Computed values

With MS0, we obtain for SrMgZn2Ge2 (P-3m1, trigonal) a calculated bandgap of 0.00 eV.